Simulation summary

When polar orthorhombic ZrO$_2$ with both Ge substitution (6.25% of cation sites) and uncompensated O-site vacancies (3.12% of O sites) (unstressed, disorder represented by a single Zr$_{30}$Ge$_2$O$_{62}$ quasirandom cell) is calculated with LDA (remark: not checked against measurements), the arithmetic mean of the Voigt and Reuss bulk moduli is 151 GPa and the polycrystalline shear modulus in the Hill approximation is 94 GPa.